First-principles data

[r2SCAN] NbW3Mo8 [Cmmm], (010) surface, 14.1 Å film: surface energy = 3.68 J/m2
[HSE06] BaSrNiF6 [P3m1]: Voigt–Reuss–Hill shear modulus = 26.55 GPa, Hill Young's modulus EH = 71.43 GPa, maximum atom-resolved spin moment = 1.787 μ_B, Poisson's ratio (Voigt–Reuss–Hill average) = 0.345, longitudinal sound velocity vl (polycrystalline) = 4.581 km/s, transverse sound velocity vt of the polycrystalline aggregate = 2.228 km/s
[PBEsol] BeAg2SiSe4 [I-4]: ΔEf = -0.37 eV per atom
[HSEsol] V3Cr3Ge2 [R32], (10-10) surface, 3.8 Å film: work function = 4.34 eV
[MS-B86bl] MgOsO4 [Cmmm], (010) surface plane, 13.0 Å thick: work function = 5.78 eV
[HSE06] Pt3SSe2Te3 [Cm], sheet, 2 layers: electronic density of states near the Fermi level (within about 0.2 eV) = 0.152 states/eV per atom
[HSE12s] Zr3Cr2N5 [C2/m], (100) surface, 4.4 Å film: electronic density of states near the Fermi level (within about 0.2 eV) = 0.199 states/eV per atom, spin polarization near EF = -78.87 %, maximum atom-resolved spin moment = 2.547 μ_B
[HSE06] TaWMo14 [P4/mmm], Nb substitutional on Mo (Nb_Mo) (site 3 of 5), sublattice concentration 1/28: electronic density of states near the Fermi level (within about 0.4 eV) = 0.397 states/eV per atom
[r2SCAN] CaMg2Au3 [P4/mmm]: V/N = 19.4 Å³/atom
[HSE06] PbHgSSe [P3m1], Sb substitutional on Pb (Sb_Pb), 25% Sb doping: calculated maximum gap around the Fermi energy = 1.127 eV, calculated electronic gap between occupied and empty levels = 0.000 eV
[optPBE-vdW] BaMgLa2O5 [Immm]: V/N = 15.9 Å³/atom
[rSCAN] HfZr5GaSb2 [Amm2]: calculated band gap = 0.00 eV
[PBEsol] SrMg5In6, (010) thin film, ~7 Å thick ({110} of the parent tetragonal lattice), outermost In replaced by Ga: work function = 3.80 eV
[PET-OMat-S (machine-learned potential)] TiTa4C4 [I4/m]: Voigt–Reuss–Hill shear modulus = 146.9 GPa, Hill Young's modulus EH = 368.2 GPa, stiffness matrix element C11 = 447.3 GPa, stiffness matrix element C12 = 146.6 GPa, stiffness matrix element C13 = 119.3 GPa, stiffness matrix element C33 = 582.7 GPa
[vdW-DF-cx] La4RuCuAu2 [Pmm2] (remark: doubtful: it includes the strain energy of another functional's geometry): ΔE_mix vs. Pmm2 La4RuCu3 and Pmm2 La4RuAu3 = 7.410 meV/atom
[rev-vdW-DF2] ordered SnS1.5Se0.5 [P3m1], Bi substitutional on Se (Bi_Se) (site 2 of 2), 16.7% Bi doping: calculated electronic gap between occupied and empty levels = 0.000 eV
[r2SCAN] In2AlN2As [P3m1], neutral vacancy on the N sublattice (V_N) (next to 4 In), 24-atom supercell: electronic density of states near the Fermi level (within about 0.4 eV) = 0.156 states/eV per atom
[r2SCAN] Ca3GeN3 [R-3]: ΔEf = -1.01 eV per atom
[r2SCAN] Ba2Ag3GaSn4 [P-4m2], In substitutional on Ag (In_Ag) (4-fold site), sublattice concentration 1/12: electronic density of states near the Fermi level (within about 0.4 eV) = 0.360 states/eV per atom
[r2SCAN] YGa4 [Imma] (remark: doubtful): electronic density of states near the Fermi level (within about 0.2 eV) = 0.299 states/eV per atom
[optB88-vdW] Zr4IrPt [P4/mcc], (101) surface plane, 6.3 Å thick: electronic density of states near the Fermi level (within about 0.2 eV) = 1.155 states/eV per atom
[PET-OMat-S (machine-learned potential)] Y6CSe5 [C2/m]: B0 = 74 GPa
[MVS] PtSSe [C2/m], As substitutional on Se (As_Se) (site 1 of 2), sublattice concentration 1/8: calculated electronic gap between occupied and empty levels = 0.000 eV
[LDA] Sr2GaTe4 [P21/m]: electronic density of states near the Fermi level (within about 0.4 eV) = 0.096 states/eV per atom
[AK13] Cd7S6Se [R3m], neutral H interstitial (H_i), 42-atom supercell: calculated maximum gap around the Fermi energy = 2.315 eV, calculated electronic gap between occupied and empty levels = 0.000 eV
[MS-B86bl] ordered CaMg0.25Zn0.75 [I4/mmm] (remark: doubtful: it includes the strain energy of another functional's geometry): ΔEf = -0.12 eV per atom
[r²SCAN+D3(BJ)-ATM] AsNbO4 [P-1]: V/N = 13.8 Å³/atom
[SevenNet-0 (machine-learned potential)] Mg3Ru2PtSn3 [P-62m] (remark: without LO-TO splitting): ω_max(Γ) = 291 cm-1
[r2SCAN] CdInAlSe4 [I-4], S substitutional on Se (S_Se), sublattice concentration 1/20: a = 5.975 angstrom, c = 10.92 angstrom, average of the 3 shortest interatomic distances from the doping site = 2.442 angstrom, relative change in volume per atom = -0.608 %
[PBEsol] CsIrS2 [P63/mmc], (11-20) surface plane, 9.4 Å thick: surface energy = 0.74 J/m2
[N12] Ta5Co [Cmmm]: electronic density of states near the Fermi level (within about 0.2 eV) = 0.963 states/eV per atom
[EAM (force field)] ZrAu2Al [P63/mmc], (10-10) surface plane, 3.8 Å thick: surface energy = 1.32 J/m2